m-HfO₂, Va_Hf, net spin moment: 1 μB for charge -1, 0 μB for charge -2, metastable defect configuration for charge -2 by HSE (remark: one charge is never the lowest (negative U); one vibration describes it poorly; the host also self-traps holes; from an extrapolated curve; such barriers missed their lab check, and real ones can be far lower) => height of the crossing point above the initial-state minimum in the configuration coordinate diagram, hole capture at q = -2 0.13 eV